Calculated properties

[HSE06 hybrid DFT] a Si vacancy near the interface of SiO2 on Si(111), 4.9 Å into the Si from interface 1, at a site bonded to 4 Si (remark: one site in one model; one charge is only metastable; a nearby site is lower; a lower state of another sort isn't counted; the defect moves or rebonds away from this site; this method missed its lab check; includes rebonding): vertical charge transition level above the Si VBM (charge -1 → -2) = 1.45 eV, relaxation energy after the vertical transition from charge -1 to -2 = 0.29 eV, vertical charge transition level above the Si VBM (charge -2 → -1) = 0.95 eV, relaxation energy after the vertical transition from charge -2 to -1 = 0.21 eV, mass-weighted displacement ΔQ between charge states -1 and -2 = 7.7 amu^½ Å